Calculated properties

adsorbate-free GaN(10-10), ordered monolayer of the phosphonic acid C10H6F17O3P (R-PO(OH)2 → RPO3H* + H*, R = 1H,1H,2H,2H-perfluorodecyl, H* on a surface anion), packing density 2.43 molecules/nm², 2 per supercell by r2SCAN+rVV10 on rev-vdW-DF2 geometries (remark: this kind of calculation missed its lab check; such changes were mostly too negative; protons moved, so the layer isn't quite the equation's product) -> change in work function on coating (the step in the vacuum level, with no band bending) 1.39 eV
bare (111)-oriented rhodium surface, ordered monolayer of the phosphonic acid C12H27O3P (R-PO(OH)2 → RPO3* + H2, R = dodecyl), packing density 4.02 molecules/nm², 1 per supercell by optB88-vdW on rev-vdW-DF2 geometries (remark: this kind of calculation missed its lab check; such changes were mostly too negative; noisy by about 0.05 eV) -> change in work function on coating -1.06 eV